Computed values

With PBEsol, we obtain for rhombohedral ordered Sn<sub>0.375</sub>Ge<sub>0.625</sub> in R3m a formation energy of 0.1 eV/atom.
With r2SCAN, we obtain for hexagonal Mg<sub>7</sub>P<sub>3</sub> in P6<sub>3</sub>mc a formation energy of -0.4 eV/atom.
With LDA, we obtain for RhCu7 in Fm-3m a formation energy of 0.0 eV/atom.
With OFR2, we obtain for InGaAl8As4Bi6 in Pm (remark: doubtful: it includes the strain energy of another functional's geometry) a formation energy of -0.1 eV/atom.
With PET-MAD-S 1.6 (machine-learned potential), we obtain for rhombohedral Fr₂Pt₂Br₃Cl₃ in R3̄m a formation energy of -1.2 eV/atom.
Calculations on C20H12I2N4O4 in Cc with LDA (remark: doubtful: it includes the strain energy of another functional's geometry) yield a formation energy of -0.2 eV/atom.
Calculations on trigonal Mg<sub>5</sub>HgS<sub>4</sub>Te<sub>2</sub> in P3m1 with r2SCAN yield a formation energy of -1.2 eV/atom.
Calculations on orthorhombic CdSr<sub>2</sub>MoO<sub>5</sub> in Immm with PBEsol yield a formation energy of -2.2 eV/atom.
With r2SCAN+D3(BJ), we obtain for Mo3Pt5 in Pbam a formation energy of -0.2 eV/atom.
Calculations on tetragonal Rb<sub>2</sub>TeCl<sub>4</sub>Br<sub>2</sub> in I4/mmm with LDA (remark: doubtful: it includes the strain energy of another functional's geometry) yield a formation energy of -1.5 eV/atom.
With PET-OMat-S (machine-learned potential), we obtain for tetragonal Sc<sub>4</sub>ZrHg in P4/mmm a formation energy of -0.1 eV/atom.
Calculations on monoclinic ordered Zn<sub>0.5</sub>Hg<sub>0.5</sub>Se in P2<sub>1</sub>/m with rev-vdW-DF2 yield a formation energy of -0.3 eV/atom.
Calculations on CaCoNiSi2 in I-4m2 with r2SCAN (remark: doubtful: a missing or small moment may come from starting with too little spin, or none) yield a formation energy of -0.6 eV/atom.
Calculations on orthorhombic ordered K<sub>0.25</sub>Na<sub>0.75</sub>I in Cmmm with SevenNet-0 (machine-learned potential) yield a formation energy of -1.4 eV/atom.
With PBEsol, we obtain for hexagonal Ru<sub>2</sub>Ge in P6<sub>3</sub>/mmc a formation energy of 0.1 eV/atom.
With HSE06, we obtain for monoclinic Nb<sub>4</sub>Ru<sub>5</sub>Ag in C2/m a formation energy of -0.2 eV/atom.